Calculated properties

When a surface Mo atom (bonded to 2 O and 10 Mo, and to Cl of the adsorbate; 1.1 Å below the adsorbate-free surface's top heavy atom) beside reacted BCl3 (split into BCl2 (on Mo and O) and Cl (on Mo)) on (110) surface of molybdenum with a 2×1 superstructure of oxygen in threefold hollows at half-monolayer coverage (at a coverage of 0.89/nm²) is calculated with r2SCAN ΔSCF on r2SCAN+rVV10 geometries (remark: its lab check passed, but had no case like this; other products may be lower), the Mo 3d5/2 binding energy (referenced to the Fermi level, calibrated to one measured line) is 228.34 eV, the ΔBE(Mo 3d5/2) vs. the substrate peak is 0.44 eV, the ΔBE_initial(Mo 3d5/2) vs. substrate peak is 0.57 eV and the Mo 3d5/2 core-level shift from the substrate line (final-state part only) is -0.13 eV.